Calculated properties

Ti2TaNbC4 (P4mm) by GGA-PBEsol → DOS near E_F (about ±0.2 eV) 0.265 states/eV per atom, polycrystalline shear modulus in the Voigt-Reuss-Hill approximation 216.5 GPa, polycrystalline Young's modulus (Hill) 523.1 GPa, elastic stiffness c11 585.6 GPa, elastic stiffness c12 205.2 GPa, elastic stiffness c13 114.5 GPa
LaRuGe3 (I4mm) by HSE → DOS near E_F (about ±0.2 eV) 0.303 states/eV per atom
MnFe₄Ni (No. 38), (010) surface, 7.1 Å film by DFT-LDA → DOS near E_F (about ±0.2 eV) 1.404 states/eV per atom, spin polarization around the Fermi energy -21.29 %, largest local magnetic moment (spin contribution) 3.886 μ_B
MoVC₂ (No. 164), (101̄0) surface, 7.4 Å film by HSE → DOS near E_F (about ±0.2 eV) 0.415 states/eV per atom
V₃Cr₅ (No. 123), (110) surface, 8.1 Å film by DFT-LDA → DOS near E_F (about ±0.2 eV) 0.957 states/eV per atom
ZrTi₂Mn (No. 123) by TASK → DOS near E_F (about ±0.2 eV) 0.960 states/eV per atom, average Fermi velocity 2.601 10⁵ m/s
Mg₄Pt₂GaSi (No. 187) by v2-sregTM → DOS near E_F (about ±0.2 eV) 0.163 states/eV per atom
Au3Ag6In2, (001) film, about 10 Å thick (on the ordered crystal's own axes) by r²SCAN (remark: doubtful) → DOS near E_F (about ±0.2 eV) 0.291 states/eV per atom
Ca₂RuSi₂ (No. 12), (010) surface, 4.3 Å film by GGA-PBEsol → DOS near E_F (about ±0.2 eV) 0.737 states/eV per atom
Mn₂Ga₅ (No. 127), (100) surface, 4.3 Å film by r²SCAN → DOS near E_F (about ±0.2 eV) 0.616 states/eV per atom, spin polarization around the Fermi energy -18.94 %, largest local magnetic moment (spin contribution) 3.163 μ_B
WMoGe2Si2 (Amm2) by HSE → DOS near E_F (about ±0.2 eV) 0.059 states/eV per atom
NiS₂, (100) slab, about 9 Å thick, with Se for the outermost S by HSE → DOS near E_F (about ±0.2 eV) 0.472 states/eV per atom
NiAg₂Al₄ (No. 107), (100) surface, 4.3 Å film by GGA-PBEsol → DOS near E_F (about ±0.2 eV) 0.477 states/eV per atom
L21 YAu₂In, (110) surface, 4.9 Å film by v2-sregTM (remark: doubtful) → DOS near E_F (about ±0.2 eV) 0.681 states/eV per atom
HfAlC₂ (No. 123) by optB88-vdW → DOS near E_F (about ±0.2 eV) 0.608 states/eV per atom, average Fermi velocity 4.285 10⁵ m/s
PtAu₄ (No. 87), (101) surface, 3.4 Å film by r2SCAN+SOC (remark: doubtful) → DOS near E_F (about ±0.2 eV) 0.391 states/eV per atom